Simulation summary

formula & space group & case & functional & calculated widest gap near the Fermi level [eV] & calculated gap between filled and empty levels [eV] & experiment \\
\hline
Zn3S2Te & Cc & - & DFT-HSE06 & 2.588 & 2.588 & - \\
monoclinic Ag₂SnTe₃ & Cc, #9 & antimony substituting for tellurium (site 3 of 3), 16.7% Sb & DFT-HSE06 & 0.241 & 0.000 & undoped Ag2SnTe3 (phase not stated): band gap 0.08 eV (electrical) \\